Simulation summary

Q: What does PBE+D3(BJ) give for B₄N₃As [Pmm2]?
A: The E_form is -0.21 eV atom⁻¹.

Q: What does PET-OMat-S (machine-learned potential) give for ordered W₀.₅Mo₀.₅N [P3m1]?
A: The E_form is -0.22 eV atom⁻¹.

Task: estimate the LDA result for NbCo₂Al [P4/mmm] (remark: doubtful: it includes the strain energy of another functional's geometry).
Answer: E_form -0.40 eV atom⁻¹

Q: What does GGA-PBE give for ordered Cd₀.₂Zn₀.₈S [R3m]?
A: The E_form is -0.81 eV atom⁻¹.

Task: estimate the rev-vdW-DF2 result for NbReTe₄ [P-6m2].
Answer: E_form -0.13 eV atom⁻¹

Q: What does PET-OMat-S (machine-learned potential) give for TiMoAl4 [F222]?
A: The E_form is -0.20 eV atom⁻¹.

Task: estimate the GGA-PBEsol result for Ba₃HfSn₂O₉ [Cmmm].
Answer: E_form -2.72 eV atom⁻¹

Task: estimate the MACE-MPA-0 (machine-learned potential) result for CdSnSe₂ [R-3m].
Answer: E_form -0.46 eV atom⁻¹

Q: What does PET-OMAD-S (machine-learned potential) give for GaBSb₂ [R3m]?
A: The E_form is 0.27 eV atom⁻¹.

Task: estimate the GGA-PBE result for Ba₂BiNbO₆ [P4/mmm].
Answer: E_form -2.34 eV atom⁻¹

Q: What does GGA-PBEsol give for CdTiO₂S [P4/mmm]?
A: The E_form is -1.73 eV atom⁻¹.

Task: estimate the PET-MAD-S 1.6 (machine-learned potential) result for ZrNbN₂ [P3m1].
Answer: E_form -1.25 eV atom⁻¹